DFT results

| Crystal | Symmetry | System | Theory | Surface energy σ [J/m2] |
|---|---|---|---|---|
| B2NiTa | No. 12 | (310) face, spin polarisation off | GGA-PBEsol | 3.22 |